{"compound": "monoclinic Ca3MoO6", "space_group": "P2_1/c, #14", "method": "HSE06", "theoretical E_gap [eV]": 3.80}
{"compound": "Ba2Cu2S3", "space_group": "C2/m", "system": "interstitial Mg", "method": "r2SCAN+rVV10, against HSE06's band edges", "donor ionization energy [eV]": 0.69, "ionisation energy of the defect's deepest level with respect to the closer band edge [eV]": 0.69}
{"compound": "Sc3Zr2N4", "space_group": "R-3m", "method": "r2SCAN", "ρ_calc [g/cm³]": 5.23, "energy relative to the most stable decomposition products [meV atom⁻¹]": 61, "crystal binding energy relative to isolated atoms [eV atom⁻¹]": 6.60, "total density of states (TDOS) at E_F [per eV per atom]": 0.32}
{"compound": "orthorhombic LaCu2Al5", "space_group": "Immm, #71", "method": "r2SCAN", "G [GPa]": 67, "elastic modulus [GPa]": 163}
{"compound": "orthorhombic Ba3In2Sn2", "space_group": "Immm, #71", "method": "r2SCAN", "mean atomic volume [A^3/atom]": 38.5}
{"compound": "HgBeSe2", "space_group": "I-42d", "system": "(102) surface", "method": "r2SCAN", "valence band maximum below the vacuum level [eV]": 5.93}
{"compound": "orthorhombic Gd3Zn11", "space_group": "Immm, #71", "system": "(001) face", "method": "r2SCAN", "surface energy per unit area [J/m^2]": 1.27}
{"compound": "monoclinic La7Ti8RuSb8O48", "space_group": "C2, #5", "method": "PBEsol", "mean atomic volume [A^3/atom]": 12.9}
{"compound": "tetragonal Sc5Se4S", "space_group": "I4/m, #87", "method": "r2SCAN+rVV10", "degree of elongation of the equilibrium particle shape": 1, "degree of flatness of the equilibrium particle shape": 1.01, "relative area of the most exposed facet family in the Wulff construction [%]": 62, "weighted surface energy γ̄ (Wulff shape) [J/m^2]": 0.70, "5 nm particle formation energy [eV atom⁻¹]": -1.778, "sphericity Ψ of the equilibrium particle shape": 0.82}
{"compound": "tetragonal Hg2SnGeAs4", "space_group": "I-4, #82", "method": "r2SCAN+rVV10", "ρ_calc [g/cm³]": 6.98, "energy relative to the most stable decomposition products [meV atom⁻¹]": 38, "crystal binding energy relative to isolated atoms [eV atom⁻¹]": 2.67, "total density of states (TDOS) at E_F [per eV per atom]": 0.00}
{"compound": "warwickite MgGaO(BO3)", "method": "r2SCAN", "net spin moment [μB per atom]": 0.00}
{"compound": "cubic GaAl3Sb4", "space_group": "P-43m, #215", "system": "mercury replacing aluminum (Hg_{Al})", "method": "the study of a defect (r2SCAN+rVV10, against HSE06's band edges)", "defect formation energy for a midgap Fermi level, minimized over the allowed atomic chemical potentials [eV]": 0.54}
{"compound": "trigonal Bi4SnTe7", "space_group": "P-3m1, #164", "system": "(10-14) face", "method": "r2SCAN+rVV10", "surface energy per unit area [J/m^2]": 0.41}
{"compound": "trigonal Mg2Al2Te2Se3", "space_group": "P-3m1, #164", "method": "the RPA on parting layers (on PBEsol's orbitals, with r2SCAN+rVV10's spacing and relaxation)", "RPA interlayer binding energy [meV/Å^2]": 10.5}
{"compound": "orthorhombic vanadium(III) phosphate", "space_group": "Cmcm, #63", "method": "r2SCAN+U+rVV10", "E_form [eV atom⁻¹]": -2.56}
{"compound": "monoclinic Hf2CoGe2", "space_group": "C2/m, #12", "system": "(010) face", "method": "the study of adsorption in HSE06+D4 (starting from r2SCAN's structures)", "ΔE_ads of O (HSE06-D4) [eV]": -3.491}
{"compound": "monoclinic calcium pyrotantalate", "space_group": "P2_1/c, #14", "method": "HSE06", "theoretical smallest direct gap [eV]": 5.98}
{"compound": "Ba2AgAl7", "space_group": "P-4m2", "method": "r2SCAN", "energy cost of the most favourable interchange of two atoms of different species [eV]": -0.16}
{"compound": "triclinic Pb16Zr12Ti3RuO48", "space_group": "P1, #1", "method": "r2SCAN", "E_form [eV atom⁻¹]": -2.57}
{"compound": "cubic Mg3CdTe4", "space_group": "P-43m, #215", "system": "no spin", "method": "r2SCAN+rVV10", "mean atomic volume [A^3/atom]": 33.7}
{"compound": "hexagonal Y2In", "space_group": "P6_3/mmc, #194", "method": "r2SCAN", "net spin moment [μB per atom]": 0.30}
{"compound": "double perovskite La2NiIrO6", "method": "r2SCAN+U", "theoretical E_gap [eV]": 0.13}
{"compound": "orthorhombic Mo2Ni6P3", "space_group": "Pmmn, #59", "system": "(010) face, no spin", "method": "r2SCAN", "surface energy per unit area [J/m^2]": 1.99}
{"compound": "tetragonal CrPd6Te2", "space_group": "I-4m2, #119", "method": "r2SCAN", "bulk modulus K [GPa]": 109}